According to B2GP-PLYP-D3(BJ)//ωB97X-D3(BJ), the gas-phase ion-pair formation e⁻ + SiF(NMe2) → SiF⁺ + NMe2⁻ + e⁻ (remark: not checked against measurements) has a thermochemical threshold energy at 0 K of 11.05 eV.
At the B2GP-PLYP-D3(BJ)//ωB97X-D3(BJ) level, the gas-phase dissociative electron attachment e⁻ + HNC → NH + C⁻ (parent molecule: hydrogen isocyanide) (remark: not checked against measurements) shows a thermochemical threshold energy at 0 K of 7.78 eV.
According to B2GP-PLYP-D3(BJ)//ωB97X-D3(BJ), the gas-phase dissociative ionization e⁻ + NMe2 → MeN=CH2 + H⁺ + 2 e⁻ (parent molecule: dimethylaminyl radical) (remark: not checked against measurements) has a thermochemical threshold energy at 0 K of 14.97 eV.
According to B2GP-PLYP-D3(BJ)//ωB97X-D3(BJ), the gas-phase dissociative ionization e⁻ + AlMe(OMe) → AlMe + OCH3⁺ (rearranged) + 2 e⁻ (remark: not checked against measurements) has a thermochemical threshold energy at 0 K of 10.61 eV.